Computed values

FrInTe2 [P63/mmc] | r2SCAN meta-GGA | m_e*: 0.31 m_0
KLi2P [R3m, No. 160] | r2SCAN meta-GGA | m_e*: 0.27 m_0
LuTaSe4 [P2/c] | rev-vdW-DF2 | m_e*: 1.34 m_0
NaTlZnS2 [C2/m, No. 12] | GGA-PBEsol | m_e*: 0.50 m_0